formula, space group, theory, result
SrCaMg₂In₄, #166, r2SCAN, maximum ρλ over the transport axes 24.8 ×10⁻¹⁶ Ω m²
Ce9Ni26P12, P-6m2, r2SCAN, maximum ρλ over the transport axes 128 ×10⁻¹⁶ Ω m²; charge-current spin polarization P_j -1 %
Sr₃Cu₄Ag₂, #12, r2SCAN, maximum ρλ over the transport axes 23.9 ×10⁻¹⁶ Ω m²
YMgPd4Ga2, P4/mmm, r2SCAN, maximum ρλ over the transport axes 10.9 ×10⁻¹⁶ Ω m²
Sc₃Zr₂N₄, #166, r2SCAN, maximum ρλ over the transport axes 76.6 ×10⁻¹⁶ Ω m²
MoGeSi, #129, r2SCAN, maximum ρλ over the transport axes 47.4 ×10⁻¹⁶ Ω m²
Ti₄ZnGaN₂, #187, r2SCAN, maximum ρλ over the transport axes 28.0 ×10⁻¹⁶ Ω m²
MnPd₅Sb, #123, r2SCAN, maximum ρλ over the transport axes 19.0 ×10⁻¹⁶ Ω m²; charge-current spin polarization P_j 43 %
Pd₅Bi₂Se₂, #12, r2SCAN, maximum ρλ over the transport axes 48.9 ×10⁻¹⁶ Ω m²
AgZn3, Pmmn, r2SCAN, maximum ρλ over the transport axes 11.0 ×10⁻¹⁶ Ω m²
LaY₂Ag₄Sn₄, #71, r2SCAN, maximum ρλ over the transport axes 58.1 ×10⁻¹⁶ Ω m²
Mg₂ZnGa₅, #55, r2SCAN, maximum ρλ over the transport axes 9.53 ×10⁻¹⁶ Ω m²
Ag₆Ga, #166, r2SCAN, maximum ρλ over the transport axes 10.9 ×10⁻¹⁶ Ω m²
V2Ni9Si, P4/mmm, r2SCAN, maximum ρλ over the transport axes 26.6 ×10⁻¹⁶ Ω m²
LaNiSn, #189, r2SCAN, maximum ρλ over the transport axes 85.7 ×10⁻¹⁶ Ω m²
Ca₅MgIn₄, #123, r2SCAN, maximum ρλ over the transport axes 19.8 ×10⁻¹⁶ Ω m²
La3CuGa10, Pmmm, r2SCAN, maximum ρλ over the transport axes 63.6 ×10⁻¹⁶ Ω m²
RhPt₂Cu, #123, r2SCAN, maximum ρλ over the transport axes 7.24 ×10⁻¹⁶ Ω m²
MgV₄Ru₅, #123, r2SCAN, maximum ρλ over the transport axes 77.3 ×10⁻¹⁶ Ω m²; charge-current spin polarization P_j 12 %
Nb₂ZnAl₃, #194, r2SCAN, maximum ρλ over the transport axes 22.2 ×10⁻¹⁶ Ω m²
RuAgZn₂, #123, r2SCAN, maximum ρλ over the transport axes 20.8 ×10⁻¹⁶ Ω m²
HfTiCu₂Si₄, #99, r2SCAN, maximum ρλ over the transport axes 19.1 ×10⁻¹⁶ Ω m²
Pd₃Cu₂Al, #65, r2SCAN, maximum ρλ over the transport axes 17.0 ×10⁻¹⁶ Ω m²
Fe, #63, r2SCAN, maximum ρλ over the transport axes 6.91 ×10⁻¹⁶ Ω m²; charge-current spin polarization P_j 45 %